[HSE06 hybrid DFT] Cs3KAg2SbAs [Pm]: average distance between Sb and its 2 nearest neighbours = 2.710 Å, average distance between As and its 2 nearest neighbours = 2.541 Å
[r2SCAN meta-GGA] Ca2ZnNSb [P2_1/m, No. 11]: average distance between Sb and its 2 nearest neighbours = 2.561 Å
[HSE06 hybrid DFT] Rb6Na2Au4BiSb3 [Cm, No. 8]: average distance between Sb and its 2 nearest neighbours = 2.658 Å, average distance between Bi and its 2 nearest neighbours = 2.739 Å
[HSE06 hybrid DFT] ordered Cs1.5K0.5AgSb [Pm, No. 6]: average distance between Sb and its 2 nearest neighbours = 2.708 Å
[HSE06 hybrid DFT] ordered Sr2ZnSb1.5P0.5 [Cm, No. 8]: average distance between Sb and its 2 nearest neighbours = 2.763 Å, average distance between P and its 2 nearest neighbours = 2.477 Å